First-principles data

DFT-PBE gives a Co_{In} center (next to 1 Ga and 3 Se) in trigonal Ga2In2SSe3 [#156] (substituted fraction x = 1/8) a net spin magnetization integrated over the cell of 2 Bohr magnetons and a maximum site-projected spin moment of 1.866 Bohr magnetons. r2SCAN+rVV10 gives a neutral Va_{W} center in hexagonal NbSe4W [#187] (periodic cell with 24 atoms) a mean radial displacement of the defect's first coordination shell (positive outward) of 0.040 Å and a largest displacement magnitude among host-lattice atoms of 0.106 Å.